DFT results

Formula; Space group; Method; Result
TiVMn4; P-3m1; MVS; near-Fermi-level density of states (DOS, window half-width ≈ 0.4 eV) 1.330 states/eV per atom
TiPd2In; P4/mmm; MACE-MPA-0 (machine-learned potential); formation enthalpy -0.56 eV per atom